Computed values

With PBEsol, we obtain for ordered Ta0.5Nb0.5N (P-6m2) ((2,2) superlattice) a formation energy of -1.33 eV/atom.
With r2SCAN, we obtain for AlScIn2N4 (I-4m2) an electron band mass of 0.18 m₀.